Crystal	Space group	Case	Method	Remark	²⁷Al isotropic hyperfine coupling constant [MHz]	²⁷Al anisotropic hyperfine constant b (A∥ = a + 2b) [MHz]
alpha-Al2O3	R-3c	Ga on Al's site next to Mg on Al's site, charge +1, spin 1, about C1 symmetry, nucleus: Al with 6 O at 1.82 to 1.99 Å, 6.59 Å from the atom with the most spin	DD-PBE0 on HSE06 geometries	the isotropic part lacks core polarization	-12.2	0.48
wurtzite AlN	P6_3mc	Hf-H pair (Hf_Al–H_i), charge -1, spin 1/2, about C1 symmetry, nucleus: Al with 4 N at 1.87 to 1.92 Å, 2.97 Å from the atom with the most spin	r2SCAN on HSE06 geometries	the isotropic part lacks core polarization	12.8	7.91